Calculated properties

According to r2SCAN, IrSbP (space group #14) has a mean distance from Sb to its 4 nearest neighbours of 2.645 Å.

According to PET-OMat-S (machine-learned potential), AgHg2GaS4 (space group I-42m) (-1% biaxial strain in the (001) plane) has an energy relative to the unstrained cell of 0.777 meV/atom and a mean in-plane stress, positive in tension of -0.515 GPa.

At the WC level, the Pt-Cd compound Pt3Cd2 (space group #12) shows a density of states within about 0.4 eV of the Fermi level of 0.561 states/eV per atom.

At the HSE06 level, Fr2AgAsCl6 (space group #225) (+1.2% biaxial strain in the (001) plane) shows a calculated smallest direct gap of 3.270 eV.

At the r²SCAN+D3(BJ)-ATM level, the magnesium zinc oxide MgZn5O6 (space group #164) (remark: without LO-TO splitting) shows a highest zone-center phonon frequency of 623 cm⁻¹.

At the PET-OMat-S (machine-learned potential) level, V3Mo2 (space group R-3m) (-0.75% uniaxial strain along [0001]) (remark: without LO-TO splitting) shows a highest zone-center phonon frequency of 261 cm⁻¹.

According to HSE06, double perovskite LiLa2NbO6 has a calculated smallest direct gap of 5.232 eV.

At the PBEsol level, CdInAlSe3Te (space group #1) shows a hole mass (harmonic mean over directions) of 0.250 m_e, a shear modulus (Hill average) of 17.23 GPa, a Young's modulus (Hill average) of 43.75 GPa, a Poisson's ratio (Hill average) of 0.270 and a longitudinal speed of sound in a polycrystal of 3.237 km/s.

According to LDA, MnGa (space group Cmcm) (+1.2% shear strain between [100] and [010]) has a density of states within about 0.2 eV of the Fermi level of 0.678 states/eV per atom, a mean Fermi velocity of 3.288 10⁵ m/s, a spin polarisation near the Fermi level of -18.14 % and a largest spin moment on one atom of 2.652 μB.

According to rVV10, tantalum tetrafluoride (TaF4) (space group #139) has a volume of 13.2 Å³ per atom.

According to MACE-MPA-0 (machine-learned potential), the titanium sulfide Ti3S (space group #167) has a bulk modulus of 117 GPa.

At the RS-DDH level, the yttrium scandium indium nitride YScInN3 (space group #44) (-1.5% biaxial strain in the (001) plane) shows a calculated smallest direct gap of 2.279 eV.